Calculated properties

At the r2SCAN level, a dilute Lu solute in Nb2C in P-3m1 shows a ΔH_sol(Lu on Nb site) of 0.65 eV, an enthalpy of solution of Lu substituting for Nb at the solubility limit of 0.76 eV and a Lu_Nb defect relaxation volume ΔV_rel of 5.1 Å3.